First-principles data

According to GFN1-xTB (tight binding), AgCuBr2 (R-3m, rhombohedral) has an elastic constant C33 of 82.34 GPa and an elastic constant C44 of 18.45 GPa. According to DFT (PBEsol), SnWS5 (C2) (+4.5% shear strain between [010] and [100]) (remark: doubtful: the cells may differ in a second way, such as a distortion that only some of them made, so their differences needn't come from the stated change) has a hole mass (harmonic mean over directions) of 0.914 m_e, an energy relative to the unstrained cell of -0.958 meV/atom and a shear stress of -0.013 GPa. At the WC level, Zn2LaTaN4 (I-4m2, tetragonal) shows a density of states within about 0.2 eV of the Fermi level of 0.022 states/eV per atom. At the SCAN level, ScAg3C (Pm-3m, cubic) shows a volume of 16.1 Å³/atom. According to SevenNet-0 (machine-learned potential), IrCu2Ti (F-43m, cubic) has a volume of 13.6 Å³/atom. At the DFT (r2SCAN) level, Si5C (I-4m2, tetragonal) (+2% uniaxial strain along [001], other dimensions held) shows a density of states within about 0.2 eV of the Fermi level of 0.033 states/eV per atom. According to optB86b-vdW, ordered Sn0.75Si0.25O2 (P2/m, monoclinic) has a hole mass (harmonic mean over directions) of 1.590 m_e. According to DFT-LDA, hexagonal diamond Si (+1.6% uniaxial strain along [0001]) has a lowest optical phonon at the zone centre (negative if imaginary) of 101.9 cm⁻¹. According to DFT (PBE), V2N (I41/amd, tetragonal) (+2.25% shear strain between [110] and [001]) has a calculated band gap of 0.00 eV. According to DFT (PBEsol), TaVN (P4/nmm, tetragonal) has a bulk modulus of 302 GPa. At the PBE+D4 level, NaCuInS3 (Imm2, orthorhombic) (remark: doubtful: the cell isn't fully relaxed) shows a volume of 19.7 Å³/atom. At the PET-MAD-S 1.6+D3(BJ) (machine-learned potential) level, monoclinic InSe (C2/m, monoclinic) (+2.4% biaxial strain in the (001) plane) shows a lowest optical phonon at the zone centre (negative if imaginary) of 57.29 cm⁻¹. At the DFT (PBEsol) level, Th3Pb2 (P4/mbm, tetragonal) (remark: without LO-TO splitting) shows a top optical phonon of 142 cm-1. According to SevenNet-l3i5 (machine-learned potential), FeNi2O3 (P-3m1) (+1.6% biaxial strain in the (10-10) plane, other dimensions held) (remark: not the ground state) has an energy relative to the unstrained cell of 6.931 meV/atom and a mean in-plane stress, positive in tension of 7.002 GPa. At the MACE-MPA-0+D3(BJ) (machine-learned potential) level, InB3N3As (Pmm2) shows a volume of 19.4 Å³/atom. According to MACE-MPA-0 (machine-learned potential), tetragonal ZrH2 (remark: doubtful: it relaxed to a cell whose proportions differ from the given one's by over 8%; without LO-TO splitting) has a top optical phonon of 1185 cm-1.